weberite-type La₃NbO₇ (space group No. 62), +2.4% biaxial strain in the (100) plane, other dimensions held
functional: evGW0@r2SCAN
calculated band-gap energy: 5.07 eV
experiment: unstrained La3NbO7 (phase not stated): band gap 3.9 eV (powder)

Ca₂MnO₃ (space group No. 71), +2.4% uniaxial strain along [010]
functional: DFT-LDA
calculated band-gap energy: 1.20 eV

Sr3Sc2O5Te (space group P4/mmm)
functional: r2SCAN meta-GGA
calculated band-gap energy: 2.76 eV

Cd₃Hg₃Se₅Te (space group No. 156)
functional: r2SCAN0
calculated band-gap energy: 0.73 eV